gaseous CHF2OCH3, name: difluoromethyl methyl ether
functional: CCSD(T)//ωB97X-D3(BJ)
remark: not checked against measurements; the ion is at best metastable
AEA (anion consists of loosely bound fragments): -0.03 eV
vertical photodetachment energy of the anion (loosely associated fragments): 4.62 eV

gaseous GaMe3(PH3), name: trimethyl(phosphine)gallium
functional: PBE0-D3(BJ)//ωB97X-D3(BJ)
remark: not checked against measurements; the ion is at best metastable; a dipole-bound anion wouldn't show in this basis
adiabatic electron affinity: -0.11 eV

gaseous Bi, name: bismuth atom
functional: ωB97M-V//ωB97X-D3(BJ)
remark: not checked against measurements
adiabatic electron affinity: 1.14 eV

gaseous TeHCl, name: chlorohydridotellurium
functional: B2GP-PLYP-D3(BJ)//ωB97X-D3(BJ)
adiabatic electron affinity: 1.70 eV

gaseous SiHMe2, name: hydridodimethylsilicon
functional: PBE0-D3(BJ)//ωB97X-D3(BJ)
remark: this method's mean absolute error is over its lab check's limit
adiabatic electron affinity: 0.81 eV

gaseous Si(tBu)F2, name: (tert-butyl)difluorosilicon
functional: r²SCAN-D4//ωB97X-D3(BJ)
remark: this method's mean absolute error is over its lab check's limit
adiabatic electron affinity: 1.53 eV

gaseous Cu(nacnac)(CO), name: carbonyl(N,N'-dimethyl-2,4-pentanediiminato)copper
functional: ωB97M-V//ωB97X-D3(BJ)
remark: not checked against measurements; more diffuse functions might bind the anion more; the ion is at best metastable
adiabatic electron affinity: -0.26 eV
anion vertical electron detachment energy (VEDE): 0.01 eV

gaseous NEt, name: ethylnitrene
functional: PBE0-D3(BJ)//ωB97X-D3(BJ)
remark: this method's mean absolute error is over its lab check's limit
adiabatic electron affinity: 0.20 eV

gaseous MoO2Cl(AsH3), name: (arsine)chlorodioxomolybdenum
functional: ωB97M-V//ωB97X-D3(BJ)
remark: not checked against measurements; a ground state's spin is unsure
adiabatic electron affinity: 1.87 eV

gaseous Zn(iPr)2, name: diisopropylzinc
functional: r²SCAN-D4//ωB97X-D3(BJ)
remark: not checked against measurements; the ion is at best metastable
adiabatic electron affinity: -0.24 eV
anion vertical electron detachment energy (VEDE): 0.41 eV

gaseous SnH2(NMe2)2, name: bis(dimethylamido)dihydridotin
functional: B2GP-PLYP-D3(BJ)//ωB97X-D3(BJ)
remark: not checked against measurements; the ion is at best metastable
adiabatic electron affinity: -0.06 eV
anion vertical electron detachment energy (VEDE): 1.24 eV

gaseous CF2BrCF2Br, name: 1,2-dibromotetrafluoroethane
functional: B2GP-PLYP-D3(BJ)//ωB97X-D3(BJ)
remark: not checked against measurements
adiabatic electron affinity: 1.28 eV
anion vertical electron detachment energy (VEDE): 2.96 eV